- ionization equilibrium [Cu(C₆H₅O₂)(H₂O)₃]⁺ ⇌ H⁺ + [Cu(C₆H₄O₂)(H₂O)₂] + H₂O in aqueous media, ligand, in any protonation state: catecholate: ωB97M-V/C-PCM//B3LYP-D4 with no outer waters and a literature proton hydration energy (remark: the same calculation in ωB97M-V/SMD missed its lab check; a ligand is largely a radical, so the oxidation state is only formal) negative base-10 logarithm of the acid dissociation constant at 25 °C 1.7
- HfZrO4 (space group Pc), Co on Hf's site, net spin 4 μB at charge +1 and 5 μB at charge 0, in a metastable form at charge +1: HSE06 (remark: the same atoms are lower as another defect; may be a broken-symmetry spin state; such values missed their lab check) ħω_eff, charge state q = +1, along the +1/0 configuration coordinate 26 meV, structural relaxation energy of the q = 0 state from the atomic positions of the q = +1 state 1.23 eV, Huang-Rhys parameter for charge state 0, from the relaxed geometry of charge state +1 35, ħω_eff, charge state q = 0, along the +1/0 configuration coordinate 30 meV, PL band width W(0 K) for electron capture by the +1 state 0.54 eV